Computed values

Crystal & Space group & Case & Method & Remark & ΔHf [eV/atom] & expt. \\
\hline
BaSrCu2Ge4 & C2/m & 2 + 2 superlattice & DFT-PBEsol & - & -0.45 & - \\
AgSbTe & Pnma & - & DFT-PBEsol & - & 0.02 & - \\
ordered ScPtPdZn0.5Cd0.5 & P-4m2 & 1 + 1 superlattice & vdW-DF-cx & doubtful: it includes the strain energy of another functional's geometry & -0.93 & - \\
fluorite-type CuAl2 & - & - & DFT-PBEsol & - & -0.18 & CuAl2 (I4/mcm): formation enthalpy -9.75 kcal/mol (298 K) \\
CoPdPt6Si2Ge2 & P1 & 2 + 2 superlattice & PET-OMat-S (machine-learned potential) & - & -0.46 & - \\
ordered Sr0.5Ca0.5AuZn & P21/c & 2 + 2 superlattice & DFT-r2SCAN & - & -0.63 & - \\
ordered YIn0.5Ga0.5CO & P3m1 & 2 + 2 superlattice & DFT-r2SCAN & - & -1.46 & - \\
Nb2C & P-3m1 & - & DFT-PBEsol & - & -0.55 & Nb2C (phase not stated): formation enthalpy -190 kJ/mol (298 K) \\
PdAl2 & Fm-3m & - & WC & - & -0.63 & - \\
ordered Ta0.5Nb0.5Co4Cu & P-4m2 & 1 + 1 superlattice & WC & - & -0.09 & - \\
6R-TaS2 & R3m & - & r2SCAN+rVV10 & doubtful: it includes the strain energy of another functional's geometry & -1.26 & TaS2 (phase not stated): formation enthalpy -84.6 kcal/mol (298 K) \\
Ba2Mg4CoPt & Amm2 & 1 + 1 superlattice & DFT-PBEsol & - & -0.20 & - \\
ScSeF & P4/nmm & - & DFT (LDA) & doubtful: it includes the strain energy of another functional's geometry & -2.87 & - \\
SrNi2Ge & R-3m & - & AM05 & doubtful: it includes the strain energy of another functional's geometry & -0.38 & - \\
Ir2Co3Ni3 & Pmn21 & 2 + 2 superlattice & DFT-r2SCAN & - & 0.00 & - \\
MgZnC & P4/nmm & 1 + 1 superlattice & DFT (LDA) & - & 0.43 & - \\